Simulation summary

Task: estimate the r2SCAN+U+rVV10 result for NaAg₂CuCl₅ in Cmc2₁.
Answer: magnetization 0.056 T and DOS spin polarization at EF -84 %

Task: estimate the r2SCAN result for AgPuO₃ in Pnma.
Answer: magnetization 0.50 T

Task: estimate the r2SCAN result for La₃AlTiS₇ in P6₃.
Answer: magnetization 0.084 T

Q: What does r2SCAN give for TaCo₄Ir in F-43m?
A: The magnetization is 1.18 T and the DOS spin polarization at EF is -53 %.

Task: estimate the r2SCAN+U result for Cs₂PuCl₅ in Pnma.
Answer: magnetization 0.20 T

Q: What does r2SCAN give for Fe₃Ni₄ in Immm?
A: The magnetization is 1.72 T and the DOS spin polarization at EF is -63 %.

Q: What does r2SCAN give for Sc₂MnAl₃ in P6₃/mmc?
A: The magnetization is 0.37 T and the DOS spin polarization at EF is 1 %.

Q: What does r2SCAN+U give for NiPtRhO₆ in P-31c?
A: The magnetization is 0.12 T and the DOS spin polarization at EF is -100 %.

Q: What does r2SCAN give for Ba₁₂SrCa₆ in R-3?
A: The magnetization is 0.009 T and the DOS spin polarization at EF is -13 %.

Task: estimate the r2SCAN result for Li3Mn2NpS6 in C2/m.
Answer: magnetization 0.64 T and DOS spin polarization at EF 100 %

Task: estimate the r2SCAN result for MnRhTe in F-43m.
Answer: magnetization 0.83 T and DOS spin polarization at EF 65 %

Task: estimate the r2SCAN+U result for CaTiSn(PO₄)₃ in R3c.
Answer: magnetization 0.049 T

Task: estimate the r2SCAN+rVV10 result for La₆PtBi₂ in P-62m.
Answer: magnetization 0.040 T and DOS spin polarization at EF -17 %

Q: What does r2SCAN give for Ti₄TaFe in C2/m?
A: The magnetization is 0.057 T and the DOS spin polarization at EF is 17 %.

Q: What does r2SCAN give for RuPd₇Pt₄ in P-3m1?
A: The magnetization is 0.14 T and the DOS spin polarization at EF is -28 %.

Q: What does r2SCAN give for Ce₃ReN₆ in Cmc2₁?
A: The magnetization is 0.076 T and the DOS spin polarization at EF is 100 %.

Q: What does r2SCAN give for Ti₂MnGa in P4/mmm?
A: The magnetization is 0.28 T and the DOS spin polarization at EF is -22 %.

Q: What does r2SCAN+rVV10 give for C24H24FeN6O2S2 in P-1?
A: The magnetization is 0.082 T.

Q: What does r2SCAN+U+rVV10 give for molybdenum pentachloride (MoCl₅) in P-1?
A: The magnetization is 0.078 T.

Task: estimate the r2SCAN+U result for FrMn₄O₈ in C2/m.
Answer: magnetization 0.054 T

Q: What does r2SCAN+U+rVV10 give for VHBr₄ in C2/c?
A: The magnetization is 0.14 T.

Task: estimate the r2SCAN+rVV10 result for RbHgPuTe₃ in P2₁/m.
Answer: magnetization 0.26 T

Q: What does r2SCAN give for CoPt₇ in Fm-3m?
A: The magnetization is 0.46 T and the DOS spin polarization at EF is -16 %.

Q: What does r2SCAN give for Fe₂CoZn in P4/mmm?
A: The magnetization is 1.72 T and the DOS spin polarization at EF is -54 %.

Task: estimate the r2SCAN+rVV10 result for AmOBr₃ in C2/m.
Answer: magnetization 0.34 T and DOS spin polarization at EF 100 %

Q: What does r2SCAN give for CsYbP₂O₇ in P2₁/c?
A: The magnetization is 0.065 T.

Q: What does r2SCAN give for SrCaY₂ in P4mm?
A: The magnetization is 0.040 T and the DOS spin polarization at EF is -23 %.

Task: estimate the r2SCAN result for Sc₂ZnAl₃ in R-3m.
Answer: magnetization 0.047 T and DOS spin polarization at EF 8 %

Task: estimate the r2SCAN result for KCrS2 in R-3m.
Answer: magnetization 0.43 T

Q: What does r2SCAN+U give for Ba₄U₃O₁₀ in C2?
A: The magnetization is 0.22 T.

Task: estimate the r2SCAN result for Mn₆Co₅Pt in Immm.
Answer: magnetization 2.03 T and DOS spin polarization at EF 82 %

Task: estimate the r2SCAN result for Sc₃AgN in Pm-3m.
Answer: magnetization 0.16 T and DOS spin polarization at EF -62 %